Computed values

r2SCAN gives Ta3NbW2Pt2 (space group Pmm2, #25) a density ρ of 17.24 g/cc, an average distance from each atom to its closest neighbor of 2.760 Å, an a of 3.264 Å, a unit cell dimension b of 6.601 Å, a c of 6.231 Å and an average of the 8 shortest interatomic distances from the Pt site of 2.816 Å.
PBEsol predicts that Be2Mg3SSe4 (space group I-4m2, #119) has a density ρ of 3.405 g/cc, an average distance from each atom to its closest neighbor of 2.381 Å, an a of 3.858 Å, a c of 28.76 Å and an average of the 4 shortest interatomic distances from the Mg site of 2.530 Å.
r2SCAN predicts that YCo2B2 (space group Fddd, #70) has a density ρ of 6.382 g/cc, an average distance from each atom to its closest neighbor of 2.113 Å, an a of 5.595 Å, a unit cell dimension b of 8.655 Å, a c of 9.818 Å and an average of the 4 shortest interatomic distances from the Co site of 1.969 Å.
r2SCAN+D3(BJ) gives CTe2 (carbon ditelluride) (space group Pnma, #62) a density ρ of 4.243 g/cc, an average distance from each atom to its closest neighbor of 1.906 Å, a unit cell dimension b of 7.155 Å, a c of 6.395 Å and an average distance from the Te site to its first coordination shell of 1.906 Å.
r2SCAN gives Ge7S5SeTe (space group R3m, #160) a density ρ of 4.623 g/cc, an average distance from each atom to its closest neighbor of 2.568 Å, an a of 3.840 Å, a c of 73.87 Å and an average of the 6 shortest interatomic distances from the Ge site of 2.855 Å.
r2SCAN+rVV10 gives NbSn2PtS8 (space group P2/m) a density ρ of 5.044 g/cc, an average distance from each atom to its closest neighbor of 2.494 Å, an a of 6.210 Å, a unit cell dimension b of 3.587 Å, a c of 11.55 Å and a conventional unit cell angle β of 90.06 deg.
r2SCAN gives Lu4ScGa5 (space group P4/mmm, #123) a density ρ of 8.884 g/cc, an average distance from each atom to its closest neighbor of 2.970 Å, an a of 3.442 Å, a c of 17.25 Å and an average of the 12 shortest interatomic distances from the Ga site of 3.127 Å.
PBEsol predicts that CeFe2Al3 (space group P6/mmm, #191) (remark: not the ground state) has a density ρ of 5.788 g/cc, an average distance from each atom to its closest neighbor of 2.607 Å, an a of 5.211 Å, a c of 4.060 Å and an average of the 6 shortest interatomic distances from the Fe site of 2.527 Å.
PBEsol predicts that UCuC2 (space group P4/nmm, #129) has a density ρ of 12.15 g/cc, an average distance from each atom to its closest neighbor of 1.831 Å, an a of 3.468 Å, a c of 7.403 Å and an average of the 4 shortest interatomic distances from the Cu site of 2.148 Å.
r2SCAN gives CsLaTa2O6 (space group Fm-3m, #225) a density ρ of 8.898 g/cc, an average distance from each atom to its closest neighbor of 2.211 Å, an a of 8.167 Å and an average of the 12 shortest interatomic distances from the Cs site of 2.887 Å.
r2SCAN predicts that Ta10Si6C (space group P-31m, #162) has a density ρ of 12.90 g/cc, an average distance from each atom to its closest neighbor of 2.457 Å, an a of 7.520 Å, a c of 5.230 Å and an average distance from the Ta site to its first coordination shell of 2.572 Å.
HSE06 gives MgHg2Zn2Te5 (space group C2221, #20) a density ρ of 6.123 g/cc, an average distance from each atom to its closest neighbor of 2.730 Å, an a of 6.378 Å, a unit cell dimension b of 31.86 Å and a c of 6.377 Å.
r2SCAN gives MnSn2TaO8 (space group Imm2, #44) a density ρ of 7.155 g/cc, an average distance from each atom to its closest neighbor of 1.980 Å, an a of 6.624 Å, a unit cell dimension b of 6.755 Å and a c of 12.48 Å.
HSE06 predicts that CsRbNiBr5 (space group Imm2, #44) has a density ρ of 3.721 g/cc, an average distance from each atom to its closest neighbor of 2.727 Å, an a of 7.604 Å, a unit cell dimension b of 7.766 Å, a c of 10.23 Å and an average distance from the Br site to its first coordination shell of 2.396 Å.
r2SCAN predicts that Ru3CuGa4 (space group R-3m) has a density ρ of 9.992 g/cc, an average distance from each atom to its closest neighbor of 2.552 Å, an a of 4.240 Å, a c of 20.68 Å and an average of the 14 shortest interatomic distances from the Cu site of 2.751 Å.
PBEsol gives FeNi6Cu (space group P4/mmm, #123) a density ρ of 9.254 g/cc, an average distance from each atom to its closest neighbor of 2.452 Å, an a of 3.484 Å, a c of 6.969 Å and an average of the 12 shortest interatomic distances from the Ni site of 2.464 Å.
HSE06 predicts that Cs3K2AuP2 (space group R-3m, #166) has a density ρ of 4.342 g/cc, an average distance from each atom to its closest neighbor of 3.101 Å, an a of 5.993 Å, a c of 27.14 Å and an average distance from the P site to its first coordination shell of 2.421 Å.
PBEsol predicts that ZnSc2SnO6 (space group R3) has a density ρ of 5.308 g/cc, an average distance from each atom to its closest neighbor of 2.039 Å, an a of 5.305 Å, a c of 14.25 Å and an average of the 6 shortest interatomic distances from the Zn site of 2.172 Å.
r2SCAN gives Hf2Fe2Zn (space group Immm, #71) a density ρ of 11.55 g/cc, an average distance from each atom to its closest neighbor of 2.386 Å, an a of 4.050 Å, a unit cell dimension b of 5.104 Å, a c of 7.426 Å and an average of the 10 shortest interatomic distances from the Fe site of 2.647 Å.
r2SCAN gives Ba2Co3P3 (space group Immm, #71) a density ρ of 5.432 g/cc, an average distance from each atom to its closest neighbor of 2.473 Å, an a of 3.900 Å, a unit cell dimension b of 3.991 Å, a c of 42.77 Å and an average distance from the Co site to its first coordination shell of 2.328 Å.
PBEsol gives MnRhCoSi (space group F-43m, #216) (-1% biaxial strain in the (001) plane) a density ρ of 8.572 g/cc, an average distance from each atom to its closest neighbor of 2.488 Å, a d_min(Si–first shell) of 2.488 Å, a longest Si bond length in the first coordination shell of 2.488 Å and a lattice strain perpendicular to the (001) planes of 1.270 %.
r2SCAN predicts that ZrTiO4 (space group I-4m2) has a density ρ of 4.354 g/cc, an average distance from each atom to its closest neighbor of 1.986 Å, an a of 3.900 Å, a c of 10.18 Å and an average of the 6 shortest interatomic distances from the Zr site of 2.081 Å. When ZrTiO4 (orthorhombic, Pbcn) is measured, the density is 5.15 g/cm³ (theoretical density from unit cell).
HSE06 predicts that BaPbHf2O6 (space group Fm-3m, #225) has a density ρ of 9.239 g/cc, an average distance from each atom to its closest neighbor of 2.249 Å, an a of 8.307 Å and an average of the 12 shortest interatomic distances from the Pb site of 2.937 Å.
PBEsol predicts that Pd2AgSb (space group P4/mmm, #123) has a density ρ of 10.98 g/cc, an average distance from each atom to its closest neighbor of 2.792 Å, an a of 4.477 Å, a c of 3.337 Å and an average of the 12 shortest interatomic distances from the Sb site of 2.917 Å.